Computed values

## B-doped InP (F-43m, 6.25% of In sites substituted, 1.2×10²¹ cm⁻³), without spin-orbit coupling, r2SCAN+rVV10 cell size and shape kept as before doping, periodically spaced neutral dopants
r²SCAN results
remark: not checked against measurements
root-mean-square matrix element for electron scattering by dopants, multiplied by the cell volume, at wavevector transfer 1.07 Å⁻¹ and 0.81 eV from the band edge: 57 eV Å³

## monoclinic β polymorph of Ga₂O₃ (C2/m) with Ga-site Re doping (site fraction 4.17%, dopant density 1.6×10²¹/cm³), neutral impurity under periodic boundary conditions, site surrounded by 6 O, site-symmetry group m (Cs), cell held at the undoped r2SCAN lattice, without spin-orbit coupling
LAK on r2SCAN geometries results
remark: not checked against measurements; dopant states pin the Fermi level, so the carrier count is an estimate
root-mean-square matrix element for electron scattering by dopants, multiplied by the cell volume, at wavevector transfer 0.67 Å⁻¹ and 1.21 eV from the band edge: 45 eV Å³